Simulation summary

Ta3WV4Ge4 (No. 107) by r2SCAN (remark: doubtful: the cell and its end members may not have kept one structure) → E_mix (ref. TaVGe and WVGe, both P4/nmm) 0.913 meV/atom